DFT results

SmBi2O4Cl [P4/mmm] by SOGGA => formation energy -1.96 eV atom⁻¹
calcium indium iodide CaInI$_{3}$ [#63] by rVV10 => formation energy -1.51 eV atom⁻¹
SrCaLa$_{2}$Ag$_{2}$S$_{6}$ [#6] by AM05 (remark: doubtful: it includes the strain energy of another functional's geometry) => formation energy -1.63 eV atom⁻¹
Mg$_{3}$SiO [#74] by PBEsol => formation energy -1.07 eV atom⁻¹
Mn2Fe3Co2 [I4mm] by PET-OMat-S (machine-learned potential) => formation energy 0.04 eV atom⁻¹
In$_{2}$AlBN$_{4}$ [#6] by LDA (remark: doubtful: it includes the strain energy of another functional's geometry) => formation energy -0.78 eV atom⁻¹
LuCuMgAs2 [P3m1] by PET-MAD-S 1.6 (machine-learned potential) => formation energy -0.92 eV atom⁻¹
barium iridium boride BaIr$_{2}$B$_{2}$ [#139] by PET-OMat-S (machine-learned potential) => formation energy -0.49 eV atom⁻¹
C$_{7}$H$_{6}$N$_{4}$S$_{3}$ [#2] by PET-MAD-S 1.6+D3(BJ) (machine-learned potential) => formation energy 0.08 eV atom⁻¹
LiSr2AgP2 [Amm2] by MS2 (remark: doubtful: it includes the strain energy of another functional's geometry) => formation energy -0.92 eV atom⁻¹
tetragonal NbVPt₆ [P4/mmm, no. 123] by PBEsol => formation energy -0.51 eV atom⁻¹
LaNiRuGe2 [I-4m2] by PBEsol => formation energy -0.66 eV atom⁻¹
ordered ScTe$_{0.75}$Se$_{0.25}$ [#225] by MS-B86bl (remark: doubtful: it includes the strain energy of another functional's geometry) => formation energy -1.19 eV atom⁻¹
ZrTaSe$_{2}$Te$_{2}$ [#164] by rVV10 => formation energy -0.78 eV atom⁻¹
InSeS [C2/m] by r²SCAN+D3(BJ) => formation energy -0.65 eV atom⁻¹
lead cadmium tin telluride Pb$_{2}$CdSnTe$_{4}$ [#44] by r2SCAN => formation energy -0.41 eV atom⁻¹